{"formula": "(101̄0) surface of GaN with one NH₂ group bound to each outermost gallium atom and one hydrogen atom to each outermost nitrogen atom", "case": "Cl atom (bonded to Mo; Cl-Mo 2.56 Å) of intact adsorbed MoO2Cl2, coverage 1.01 per nm²", "xc": "HSE06 ΔSCF on r2SCAN+rVV10 geometries", "remark": "its lab check passed, but had no case like this", "EB(Cl 2p3/2) (adsorbate-free surface E_vac = 0, calibrated to one experimental line) [eV]": 202.11}
{"formula": "α-cristobalite SiO2(101) with 4.9 OCH3 per nm²", "case": "Cl atom (bonded to C of the surface) of reacted BCl3 (split into BCl2 (on O) and CH3Cl (with CH3 from the slab, with no bond to the surface)), coverage 0.61 per nm²", "xc": "PBEsol ΔSCF on r2SCAN+rVV10 geometries", "remark": "its lab check passed, but had no case like this; other products may be lower", "EB(Cl 2p3/2) (adsorbate-free surface E_vac = 0, calibrated to one experimental line) [eV]": 204.70}
{"formula": "bare Pt(111)", "case": "Cl atom (bonded to 3 Pt of the surface) of the adsorbed product of the step TiCl4 → TiCl3* + Cl*, coverage 0.94 per nm²", "xc": "RPBE ΔSCF on r2SCAN+rVV10 geometries", "remark": "its lab check passed, but had no case like this; the program warned about the relaxation's electronic state; the product may have lower forms", "Cl 2p3/2 core-level binding energy relative to EF (calibrated against one experimental peak) [eV]": 198.50}
{"formula": "Mo(110), with half a layer of O in threefold hollows (2×1)", "case": "Cl atom (bonded to W, and to 3 Mo of the surface) of intact adsorbed WCl5, coverage 0.89 per nm²", "xc": "r2SCAN ΔSCF on r2SCAN+rVV10 geometries", "remark": "its lab check passed, but had no case like this; partly dissociated, with a bond stretched by over 18%; at best metastable, as a reacted form is lower", "Cl 2p3/2 core-level binding energy relative to EF (calibrated against one experimental peak) [eV]": 199.11}
{"formula": "bare Ta(110)", "case": "Cl atom (bonded to 3 Ta of the surface; one of 5 alike) of reacted Si2Cl6 (split into ClSi (on Ta), 5 × Cl (on Ta) and Si (on Ta)), coverage 0.81 per nm²", "xc": "RPBE ΔSCF on r2SCAN+rVV10 geometries", "remark": "its lab check passed, but had no case like this; other products may be lower", "Cl 2p3/2 core-level binding energy relative to EF (calibrated against one experimental peak) [eV]": 199.54}
{"formula": "pristine monoclinic ZrO₂(1̄11)", "case": "Cl atom (in Cl5W; bonded to W; Cl-W 2.31 Å) of reacted WCl6 (split into Cl5W (on O and Zr) and Cl (on Zr)), coverage 0.75 per nm²", "xc": "r2SCAN ΔSCF on r2SCAN+rVV10 geometries", "remark": "its lab check passed, but had no case like this; other products may be lower; less sure, as electrons probably drifted into a level that the hole pulls down", "EB(Cl 2p3/2) (adsorbate-free surface E_vac = 0, calibrated to one experimental line) [eV]": 204.22}
{"formula": "AlN(0001) surface with three F atoms per four surface Al atoms", "case": "Cl atom (bonded to B, and to Al of the surface; one of 2 alike) of intact adsorbed BCl3, coverage 1.00 per nm²", "xc": "HSE06 ΔSCF on r2SCAN+rVV10 geometries", "remark": "its lab check passed, but had no case like this; the slab has an unscreened polarization field; the slab's own field lowers the top's lines by roughly 0.55 eV against the substrate's; a bond of the surface opens", "EB(Cl 2p3/2) (adsorbate-free surface E_vac = 0, calibrated to one experimental line) [eV]": 206.63}
{"formula": "O(2×2)/Ru(0001) surface with hcp-site O at 1/4 ML coverage", "case": "Cl atom (bonded to W, and to 2 Ru of the surface) of intact adsorbed WOCl4, coverage 0.99 per nm²", "xc": "r2SCAN ΔSCF on r2SCAN+rVV10 geometries", "remark": "its lab check passed, but had no case like this; at best metastable, as a reacted form is lower", "Cl 2p3/2 core-level binding energy relative to EF (calibrated against one experimental peak) [eV]": 198.91}
{"formula": "hydroxyl-terminated monoclinic HfO₂ (1̄11) (terminal OH: 2.3 nm⁻², bridging OH: 2.3 nm⁻², H₂O: 2.3 nm⁻²)", "case": "Cl atom (in Cl3Si; bonded to Si) of reacted SiCl4 (split into Cl3Si (on Hf and O) and Cl (with no bond to the surface)), coverage 0.76 per nm²", "xc": "HSE06 ΔSCF on r2SCAN+rVV10 geometries", "remark": "its lab check passed, but had no case like this; other products may be lower", "EB(Cl 2p3/2) (adsorbate-free surface E_vac = 0, calibrated to one experimental line) [eV]": 203.13}
{"formula": "β-Si3N4(10-10) with 4.5 NH2 and 4.5 NH per nm²", "case": "Cl atom (bonded to Si; one of 4 alike) of intact adsorbed SiCl4, coverage 0.76 per nm²", "xc": "r2SCAN ΔSCF on r2SCAN+rVV10 geometries", "remark": "its lab check passed, but had no case like this", "EB(Cl 2p3/2) (adsorbate-free surface E_vac = 0, calibrated to one experimental line) [eV]": 202.45}
{"formula": "Al₂O₃(0001) (α phase, clean surface)", "case": "Cl atom (in C2H6ClSi; bonded to Si) of reacted SiMe2Cl2 (split into C2H6ClSi (on O) and Cl (on Al)), coverage 0.73 per nm²", "xc": "r2SCAN ΔSCF on r2SCAN+rVV10 geometries", "remark": "its lab check passed, but had no case like this; other products may be lower", "EB(Cl 2p3/2) (adsorbate-free surface E_vac = 0, calibrated to one experimental line) [eV]": 204.29}
{"formula": "pristine copper (111) substrate", "case": "Cl atom (in Cl3Mo; bonded to Mo, and to Cu of the surface; one of 2 alike) of the adsorbed product of the step MoCl4* → MoCl3* + Cl* (earlier: MoCl5 dissociates at its bond to Cl), coverage 1.14 per nm²", "xc": "r2SCAN ΔSCF on r2SCAN+rVV10 geometries", "remark": "its lab check passed, but had no case like this; the product may have lower forms", "Cl 2p3/2 core-level binding energy relative to EF (calibrated against one experimental peak) [eV]": 198.44}
{"formula": "clean (010) surface of β-Ga₂O₃", "case": "Cl atom (in AlCl2; bonded to Al) of reacted AlCl3 (split into AlCl2 (on Ga and O) and Cl (on Ga)), coverage 0.73 per nm²", "xc": "PBEsol ΔSCF on r2SCAN+rVV10 geometries", "remark": "its lab check passed, but had no case like this; the surface is metastable, as it has a lower form; other products may be lower", "EB(Cl 2p3/2) (adsorbate-free surface E_vac = 0, calibrated to one experimental line) [eV]": 204.98}
{"formula": "uncovered (111) face of In₂O₃ in its bixbyite form", "case": "Cl atom (in BCl2; bonded to B; one of 2 alike) of reacted BCl3 (split into BCl2 (on O) and Cl (on In)), coverage 0.56 per nm²", "xc": "PBEsol ΔSCF on r2SCAN+rVV10 geometries", "remark": "its lab check passed, but had no case like this; other products may be lower", "EB(Cl 2p3/2) (adsorbate-free surface E_vac = 0, calibrated to one experimental line) [eV]": 204.93}
{"formula": "a-Al₂O₃/bixbyite In₂O₃(001)", "case": "added Cl atom (bonded to 2 Al at 2.19 to 2.43 Å with an angle of 116°; 2.1 Å into the amorphous Al2O3 from the interface) at an O vacancy with added Cl (charge +1; 2.1 Å into the amorphous Al2O3 from the interface) in a stack", "xc": "HSE06 ΔSCF", "remark": "atoms' shifts narrowly missed their lab check; one small model of the interface; includes a wider rearrangement of the stack", "core-level Cl 2p3/2 binding energy (from the valence band maximum of bixbyite In2O3, calibrated to one measured line) [eV]": 196.51}
{"formula": "pristine rhodium (111) substrate", "case": "Cl atom (bonded to Si, and to Rh of the surface; one of 2 alike) of intact adsorbed SiMe2Cl2, coverage 1.01 per nm²", "xc": "RPBE ΔSCF on r2SCAN+rVV10 geometries", "remark": "its lab check passed, but had no case like this; at best metastable, as a reacted form is lower", "Cl 2p3/2 core-level binding energy relative to EF (calibrated against one experimental peak) [eV]": 200.09}